Calculated properties

compound & space group & functional & bulk modulus [GPa] \\
\hline
ZrPtZn & P-62m & r²SCAN & 160 \\
In2Al3P3Sb2 & R3m & PET-OMAD-S (machine-learned potential) & 61 \\